First-principles data

Ru3Ir in Pmm2 / revTPSS / mean density of states in a window of roughly ±0.2 eV centred on E$_{F}$: 0.853 states/eV per atom
CaZn$_{2}$NSb in Pmmm, no. 47, at 4.5 GPa / PBEsol / mean density of states in a window of roughly ±0.2 eV centred on E$_{F}$: 0.271 states/eV per atom
Ta$_{3}$W$_{3}$N$_{4}$ in P4mm, no. 99, -1% uniaxial strain along [110] / r2SCAN / mean density of states in a window of roughly ±0.2 eV centred on E$_{F}$: 0.257 states/eV per atom / strain energy E$_{s}$: 2.359 meV atom⁻¹ / uniaxial stress (tension positive): -6.619 GPa
CuO in P42/mmc, -1.5% biaxial strain in the (001) plane / PBEsol / mean density of states in a window of roughly ±0.2 eV centred on E$_{F}$: 0.573 states/eV per atom / mean carrier speed at the Fermi energy: 2.887 10⁵ m/s
GdV$_{2}$Ge$_{2}$ in I4/mmm, no. 139 / r2SCAN / mean density of states in a window of roughly ±0.2 eV centred on E$_{F}$: 0.365 states/eV per atom / spin polarization P close to the Fermi level: 21.26 % / highest spin moment of any atom: 6.864 μB
HfZrSnTe6 in P3m1 / PBE / mean density of states in a window of roughly ±0.2 eV centred on E$_{F}$: 0.334 states/eV per atom
Pt$_{4}$GeSi in P-6m2, no. 187 / PW91 / mean density of states in a window of roughly ±0.2 eV centred on E$_{F}$: 0.452 states/eV per atom
V$_{2}$CB in P4/mmm, no. 123 / PBE / mean density of states in a window of roughly ±0.2 eV centred on E$_{F}$: 0.464 states/eV per atom / mean carrier speed at the Fermi energy: 3.688 10⁵ m/s